DFT results

DFT (PBEsol) predicts that SrCaNF in R3m, rhombohedral has a conduction-band effective mass of 0.38 m_0.
DFT (PBEsol) gives SrLaAgSTe2 in Cmcm a conduction-band effective mass of 0.66 m_0.
r2SCAN+rVV10 predicts that TiSnPtSe6 in P312, trigonal (remark: doubtful) has a conduction-band effective mass of 1.10 m_0.
r2SCAN meta-GGA predicts that Mg4ZnCdO6 in Pm has a conduction-band effective mass of 0.28 m_0.
rVV10 gives a two-dimensional (2D) nanosheet of Hf2ZrSn2S10 in Cm, monoclinic (number of layers: 2) a conduction-band effective mass of 0.52 m_0.
optB88-vdW gives Na4C4PN3 in Fmm2, orthorhombic a conduction-band effective mass of 1.56 m_0.
r2SCAN+rVV10 predicts that Mo3Se4Te2 in Cm, monoclinic (remark: doubtful) has a conduction-band effective mass of 0.62 m_0.
r2SCAN meta-GGA predicts that Ba2MgF6 in P-3m1, trigonal has a conduction-band effective mass of 0.86 m_0.
HSE06+D3(BJ) predicts that Ga6Te4SeS in Cm, monoclinic has a conduction-band effective mass of 0.31 m_0.
r2SCAN meta-GGA predicts that PbSn5Se5S in Cm (remark: doubtful: the gap is so narrow that the bands may be inverted) has a conduction-band effective mass of 0.18 m_0.
MS1 predicts that Zr2PdS6 in P-1, triclinic has a conduction-band effective mass of 0.38 m_0.
r2SCAN+rVV10 gives Zr3TiNi4In2Sb2 in C2 (remark: doubtful) a conduction-band effective mass of 0.57 m_0.
HSE06 hybrid DFT gives FrNa2AsS4 in I-42m, tetragonal a conduction-band effective mass of 0.86 m_0.
r2SCAN+rVV10 gives Cs3SbTe3 in R3m, rhombohedral a conduction-band effective mass of 0.52 m_0.
HSE06+D3(BJ) predicts that a two-dimensional (2D) nanosheet of HfSSe in C2/m, monoclinic (number of layers: 2) has a conduction-band effective mass of 0.37 m_0.
r2SCAN meta-GGA predicts that ordered Cd0.25Zn0.75S0.25Te0.75 in Cm, monoclinic has a conduction-band effective mass of 0.14 m_0.
HLE17 predicts that Cs4Cl3Br in I4/mmm has a conduction-band effective mass of 0.48 m_0.
mTASK predicts that Ca6Si2SO in C2/m, monoclinic has a conduction-band effective mass of 0.31 m_0.
r2SCAN+rVV10 gives YCuO3 in Pbcm, orthorhombic a conduction-band effective mass of 2.87 m_0.
DFT-LDA gives a two-dimensional (2D) nanosheet of Sc2S3 (scandium sesquisulfide) in P-3m1, trigonal (number of layers: 2) a conduction-band effective mass of 0.85 m_0.
r2SCAN+D3(BJ) predicts that PdP2S6 in C2, monoclinic has a conduction-band effective mass of 0.62 m_0.
HSE06 hybrid DFT predicts that CaTlInPbBr6 in R3, rhombohedral (remark: doubtful) has a conduction-band effective mass of 0.74 m_0.
r2SCAN meta-GGA gives CrAsTe in P213 a conduction-band effective mass of 1.66 m_0.
TM predicts that RbNaTlBi in R3m, rhombohedral has a conduction-band effective mass of 0.30 m_0.